First-principles data

- bare Rh(111), surface Rh atom (bonded to 9 Rh, and to N of the adsorbate; 0.1 Å above the adsorbate-free surface's top heavy atom) beside the adsorbed product of the step NH3 → NH2* + H* (NH3 dissociates at a bond to H), coverage 1.01 per nm²: r2SCAN ΔSCF on r2SCAN+rVV10 geometries (remark: the product may have lower forms) core-level Rh 3d5/2 binding energy (from the Fermi level, calibrated to one measured line) 307.23 eV, core-level Rh 3d5/2 binding-energy shift (relative to the substrate's own line) 0.01 eV, initial-state part of the Rh 3d5/2 shift (relative to the substrate's own line) -0.14 eV, final-state (screening) part of the Rh 3d5/2 shift (relative to the substrate's own line) 0.15 eV